Calculated properties

DFT-r2SCAN gives Sr2CuAg intermetallic (P4/mmm) a calculated E_gap of 0.00 eV.
DD-RSH-CAM predicts that ordered Ba0.75Ca0.25Se (P4/mmm) has a calculated E_gap of 3.39 eV.
DD-PBE0 predicts that Cu2InAlSe4 (copper indium aluminum selenide) (I-4) (+0.75% equibiaxial strain in (001)) has a calculated E_gap of 1.15 eV.
HSEsol predicts that HfNbC2 (R-3m) (+2% biaxial strain in the (11-20) plane) has a calculated E_gap of 0.00 eV.
GW (G0W0@HSE06) predicts that PtSeSO8 (Cm) has a calculated E_gap of 5.13 eV.
AM05 gives YAgS2 (yttrium silver sulfide) (P2/m) a calculated E_gap of 1.78 eV.
TASK gives MgHgS2 (P-4m2) (-2% uniaxial strain along [100]) a calculated E_gap of 2.33 eV.
HSE06+D3(BJ) predicts that Na2PtIBr5 (P1) has a calculated E_gap of 2.29 eV.
DFT-HSE06 predicts that HgSiAsH (P3m1) (using the HgSiPH cell parameters) has a calculated E_gap of 1.33 eV.
WC predicts that Ba2CuZn (R3m) (at 4.5 GPa) has a calculated E_gap of 0.00 eV.
DSH predicts that Sn2OFBr (Cmme) (+3.6% shear, axes [010] and [001]) has a calculated E_gap of 2.95 eV.
DD-r²SCANH predicts that KAgZn3O4 (Cm) has a calculated E_gap of 2.45 eV.
r²SCAN+rVV10 predicts that YFe2SiP (I4mm) has a calculated E_gap of 0.00 eV.
DFT-HSE06 gives Mg2Si2P3Sb (C2) a calculated E_gap of 1.62 eV.
r²SCAN+rVV10 predicts that CrCo5 intermetallic (P4/mmm) has a calculated E_gap of 0.00 eV.
HISS predicts that Cu5ZnAl2 intermetallic (Cmmm) (using the Ni5ZnAl2 cell parameters) has a calculated E_gap of 0.00 eV.
DFT-HSE06 gives InTaO4 (indium tantalum oxide) (C2/m) a calculated E_gap of 5.39 eV.
HSE12s gives Ca4SeTe3 (Cmmm) (+3% uniaxial strain along [010]) a calculated E_gap of 2.40 eV.
DFT-HSE06 predicts that half-Heusler NbRuSb (F-43m) has a calculated E_gap of 1.06 eV.
DFT-HSE06 predicts that Bi2SiO5 (Cmc2_1) (uniaxial strain ε = -3% along [100]) has a calculated E_gap of 3.84 eV.
DD-RSH-CAM predicts that SrSiAs2 (I-42d) has a calculated E_gap of 1.36 eV.
DFT-r2SCAN gives YMn2Sn2 intermetallic (I4/mmm) (using the YMn2Ge2 cell parameters) a calculated E_gap of 0.00 eV.
MVS predicts that Mo2SSe2Te (Pm) has a calculated E_gap of 0.96 eV.
optB88-vdW predicts that CdSiP2 chalcopyrite (+2% (100) biaxial strain, out-of-plane dimension fixed) has a calculated E_gap of 1.57 eV. Experimentally, unstrained CdSiP2 (chalcopyrite, I-42d) has a band gap of 2.2 eV (298 K).